Calculated properties

Au3Cu13 [Amm2], neutral B_i defect, 32-atom simulation cell by DFT-r2SCAN -> electronic density of states near the Fermi level (within about 0.4 eV) 0.283 states/eV per atom
fluorite-type PtSn2 [Fm-3m], Ir_Pt defect, 1 in every 8 substituted by vdW-DF-C09 (remark: doubtful: it includes the strain energy of another functional's geometry) -> substitutional energy 0.5 eV
In3Al2P4Sb [R3m], (11-20) surface, 4.1 Å film by DFT (LDA) -> conduction band minimum below the vacuum level 3.9 eV
MgZn5S3Se3 [Cm], P_S defect (next to 2 Mg and 2 Zn), P doping level: 11.1% by r²SCAN50 (remark: doubtful) -> calculated largest energy gap near the Fermi level 3.176 eV, calculated energy separation between the highest filled and lowest empty states 3.176 eV
Mg2ZnS2Se [Cmc21] by DFT-PBEsol -> volume per atom 23 Å³/atom
Co3AuSb12 [R-3], neutral Co vacancy, 32-atom cell by DFT-r2SCAN -> average outward breathing displacement of the defect's nearest neighbours -0.033 Å, largest host-atom relaxation distance 0.152 Å
BaMgBi2 [P4/nmm] by MACE-MPA-0 (machine-learned potential) -> frequency of the lowest Γ-point optical mode (negative values denote imaginary frequencies) -38.82 1/cm
Zr3GeO8 [I-42m], Er_Zr defect (4-fold site), 1 in every 12 substituted by DFT-HSE06 -> calculated largest energy gap near the Fermi level 3.086 eV, calculated energy separation between the highest filled and lowest empty states 0.873 eV, M_tot per cell 4 μB, largest single-site spin moment (m_max) 3.386 μB